Calculated properties

monoclinic InGa<sub>3</sub>P<sub>2</sub>Sb<sub>2</sub> (No. 6), -4.5% [100] uniaxial strain; HSE06 hybrid DFT; volume 24.9 Å³/atom
orthorhombic AgPS (No. 62), biaxial ε<sub>∥</sub> = -1.2%, (001) plane; SG4; volume 19.7 Å³/atom